Calculated properties

r²SCAN+SOC run on HfNSc(11-20) slab (space group P3m1), 4.8 Å slab (remark: doubtful: it includes the strain energy of another functional's geometry) finished: surface energy = 2.1 J/m²
PET-OMAD-S (machine-learned potential) run on K3Na2I5 (space group Immm), (010) surface, 10.3 Å film finished: surface energy = 0.1 J/m²
GGA-PBEsol run on C2Hf3NbSi2(11-20) slab (space group P3m1), 6.4 Å slab finished: surface energy = 2.5 J/m²
r²SCAN run on As2HfNi7(1 0 0) slab (space group I4/mmm), 3.7 Å slab finished: surface energy = 1.8 J/m²
HSE run on CoHfInIr(1 1 0) slab (space group F-43m), 4.5 Å slab (remark: doubtful: it includes the strain energy of another functional's geometry) finished: surface energy = 1.9 J/m²
HSE run on K6O2Se(11-20) slab (space group P-31m), 10.3 Å slab finished: surface energy = 0.3 J/m²
HSE03 run on La3NSeTe(1 1 0) slab (space group P2_1/m), 11.4 Å slab (remark: doubtful: it includes the strain energy of another functional's geometry) finished: surface energy = 0.7 J/m²
GGA-PBEsol run on CaIn2Ir4Sn4(0 0 1) slab (space group I-42m), 4.8 Å slab finished: surface energy = 1.5 J/m²
HSE run on KCO2H(1 0 0) slab (space group Cmcm), 11.7 Å slab finished: surface energy = 0.2 J/m²
PET-OMAD-S (machine-learned potential) run on In2STe2(1 0 0) slab (space group Imm2), 4.4 Å slab finished: surface energy = 0.3 J/m²
HSE run on CsI3Zn(1 1 0) slab (space group C2/m), 8.2 Å slab finished: surface energy = 0.1 J/m²
r²SCAN run on PdRu4Si5(1 1 0) slab (space group P4/mmm), 8.3 Å slab finished: surface energy = 1.4 J/m²
HSE12s+SOC run on Al3LaSc2(1 1 0) slab (space group P4/mmm), 12.2 Å slab (remark: doubtful: it includes the strain energy of another functional's geometry) finished: surface energy = 1.1 J/m²
DFT-LDA run on Y3Al (space group Pm-3m), (111) surface, 5.4 Å film (remark: doubtful: it includes the strain energy of another functional's geometry) finished: surface energy = 1.2 J/m²
SevenNet-l3i5 (machine-learned potential) run on Ga5As3Sb2 (space group I-4m2), (100) surface, 8.3 Å film finished: surface energy = 0.5 J/m²
r²SCAN+SOC run on La3N6Ti2(1 0 1) slab (space group I4/mmm), 11.6 Å slab (remark: doubtful: it includes the strain energy of another functional's geometry) finished: surface energy = 1.3 J/m²
HSE run on Be2N2Sr(1 0 0) slab (space group I4/mcm), 8.4 Å slab finished: surface energy = 2.2 J/m²
HSE run on As2CoCr(1 0 0) slab (space group Pmn2_1), 3.5 Å slab (remark: doubtful: it includes the strain energy of another functional's geometry) finished: surface energy = 0.8 J/m²
r²SCAN+SOC run on AgAl8 (space group I4/mmm), (100) surface, 12.8 Å film finished: surface energy = 1.1 J/m²
SevenNet-0 (machine-learned potential) run on B2CNi2Sc(1 0 0) slab (space group I4/mmm), 5.0 Å slab finished: surface energy = 1.7 J/m²
r²SCAN run on FeLa2RuSi4(0 1 0) slab (space group Amm2), 6.3 Å slab (remark: doubtful) finished: surface energy = 1.6 J/m²
r²SCAN run on Ca4In2O(0 0 1) slab (space group I4_1/amd), 20.5 Å slab finished: surface energy = 0.8 J/m²
GGA-PBEsol run on CMn2Zn(11-20) slab (space group R3m), 8.4 Å slab finished: surface energy = 2.3 J/m²
rigid-ion Morse (force field) run on GeMg2O4(0 0 1) slab (space group Fddd), 5.4 Å slab finished: surface energy = 1.1 J/m²
GGA-PBEsol run on Ag2S2SeSn(1 0 0) slab (space group Cmc2_1), 12.2 Å slab finished: surface energy = 0.2 J/m²
HSE run on AgSbTe2(0 1 0) slab (space group C2/m), 6.5 Å slab (remark: doubtful: it includes the strain energy of another functional's geometry) finished: surface energy = 0.4 J/m²
r²SCAN run on cubic CaZrF6 (space group Fm-3m), (001) surface, 8.5 Å film finished: surface energy = 0.3 J/m²
HSE run on Po3Ra2Sr(10-10) slab (space group P-3m1), 13.1 Å slab (remark: doubtful: it includes the strain energy of another functional's geometry) finished: surface energy = 0.6 J/m²
TM run on Cl4Cs2I2Pd(1 0 0) slab (space group I4/mmm), 16.1 Å slab (remark: doubtful: it includes the strain energy of another functional's geometry) finished: surface energy = 0.2 J/m²
DFT-LDA run on Ba2Cl2PTl(11-20) slab (space group P-6m2), 4.4 Å slab (remark: doubtful: it includes the strain energy of another functional's geometry) finished: surface energy = 0.4 J/m²
optPBE-vdW run on B20 NiSi (space group P213), (001) surface, 8.9 Å film finished: surface energy = 0.9 J/m²
r²SCAN run on NaRhS2(11-20) slab (space group P-3m1), 10.8 Å slab finished: surface energy = 1.1 J/m²